| Compound | Symmetry | Functional | Result |
|---|---|---|---|
| Mg2Ni20B7 | #225 | r2SCAN meta-GGA | volume per atom 10 Å3/atom |
| CsRbTe2 | #26 | r2SCAN meta-GGA | clamped-ion permittivity ε_∞ computed with the r2SCAN functional 5.22 |
| SnBrF | #62 | r2SCAN+rVV10 | volume per atom 23 Å3/atom |
| Pt2CuAl | #65 | r2SCAN meta-GGA | crystal density 14.46 g/cm3; energy relative to the most stable decomposition products 50 meV/atom; atomization energy per atom 5.42 eV/atom; DOS at E_F 0.29 per eV per atom |
| U2C2As | C2/m | r2SCAN meta-GGA | crystal density 10.76 g/cm3; energy relative to the most stable decomposition products -12 meV/atom; atomization energy per atom 6.45 eV/atom; DOS at E_F 0.30 per eV per atom |
| NbMnBe | #189 | PBEsol+DMFT at 600 K with a fixed double counting | spectral weight on magnetic ions normalised to the total at the poorer edge of the DMFT energy gap, assigned 0 if there is no gap or a broad band sets it 0.0 %; average long-lived magnetic moment of the Mn atoms from DMFT 1.2 μB |
| RbLaSe2 | #166 | HSEsol | net spin moment 0.0 μB/atom |
| SmMnCoSiC | C2/m | DFT (PBEsol) | crystal density 7.58 g/cm3; DOS at E_F 0.40 per eV per atom |